Within DFT (r2SCAN), interstitial-type H defect in an electrode/dielectric/electrode stack of Ru(0001) and amorphous HfO2 (3.2 Å inside the electrode from interface 1, 10.5×10¹³ per cm²) (remark: one site in one model) is found to have a length of the H atom's shortest bond, to Ru of 1.92 Å and a Bader charge of the H atom of -0.24 e.